Simulation summary

MoW2Se3Te3 (Cm); PBE+D3(BJ) (remark: doubtful); electron effective mass: 0.50 m₀
tetragonal Rb2Tl2BrCl5 (I4mm); GGA-PBEsol; electron effective mass: 0.28 m₀
YLaGe2O7 (C2); GGA-PBEsol; electron effective mass: 0.46 m₀
tetragonal AuBr (aurous bromide) (P4_2/ncm), two-dimensional (2D) nanosheet, 2-layer stack; r²SCAN+D3(BJ) (remark: doubtful); electron effective mass: 0.82 m₀
InAlO3 (R-3c); GGA-PBE; electron effective mass: 0.26 m₀
CuI (P3m1), sheet, 2 layers; PBEsol+D3(BJ); electron effective mass: 0.31 m₀
rhombohedral In2GaAlO6 (R3); PBE+D3(BJ); electron effective mass: 0.24 m₀
orthorhombic Al2Ga2SbAs3 (Cmm2); GGA-PBE; electron effective mass: 0.04 m₀
monoclinic SnGeSSe (Pm), two-dimensional (2D) nanosheet, 1-layer-thick film; rVV10 (remark: doubtful); electron effective mass: 0.25 m₀
monoclinic SnHfGe2O8 (P2); GGA-PBEsol; electron effective mass: 0.29 m₀
monoclinic SnPtS4 (P2/m); DFT-LDA; electron effective mass: 0.46 m₀
cubic K4ICl3 (Pm-3m); GGA-PBEsol; electron effective mass: 0.41 m₀